[r²SCAN] LiPN2 (space group I-42d), interstitial H: change in total magnetization of the cell upon insertion of one H atom = 1 Bohr magnetons
[r²SCAN] TaCoGe (space group F-43m), H_i defect: change in total magnetization of the cell upon insertion of one H atom = 0.00 Bohr magnetons
[r²SCAN] Ti2MoB4C (space group R3m), H_i defect: change in total magnetization of the cell upon insertion of one H atom = 0.00 Bohr magnetons
[r²SCAN] MnP-type IrSi (space group Pnma), interstitial H: change in total magnetization of the cell upon insertion of one H atom = 0.00 Bohr magnetons